Simulation summary

Within r2SCAN, Zr on Hf's site next to a vacancy of O in monoclinic HfO2 (P21/c) (charge -2, on the O site with 4 Hf at 2.14 to 2.25 Å, atom: Hf with 6 O at 2.11 to 2.24 Å, 2.0 Å from the defect) (remark: the ground state's spin is unsure; the vacancy's electrons may be shared out unevenly) is found to have a Bader charge of Hf (ground state) of 2.13 e and a change in the Bader charge of Hf (from the perfect crystal) of -0.52 e.